Simulation summary

[DFT-LDA] MgHg3S4 (space group P-43m): elastic stiffness constant C44 = 22.63 GPa, Voigt-Reuss-Hill Poisson ratio ν_VRH = 0.394, polycrystalline longitudinal sound velocity = 3.626 km/s, S-wave velocity of the polycrystalline material = 1.518 km/s, Debye temperature from elastic constants = 176.3 K
[PBEsol+SOC] Ba2CuN2 (space group I4/mmm): density of states within about 0.2 eV of the Fermi energy = 0.722 states/eV per atom